Calculated properties

transition-state theory on RPBE//r2SCAN+rVV10 gives the reaction SiH2CH3* + H* → SiH2* + CH4(g) (elimination from an adsorbed fragment; the group's CH3 leaves with the other site's H) at two bonded surface atoms (Si-SiH2CH3 and Si-H) on otherwise H-covered Si(110) (1.25 nm² cell) (remark: not checked against measurements) a common logarithm of the barrier-crossing rate coefficient in s⁻¹ at 400 °C of -6.5, a common logarithm of the barrier-crossing rate coefficient in s⁻¹ at 600 °C of -1.9, a common logarithm of the barrier-crossing rate coefficient in s⁻¹ at 800 °C of 1.0 and a common logarithm of the barrier-crossing rate coefficient in s⁻¹ at 1000 °C of 3.0.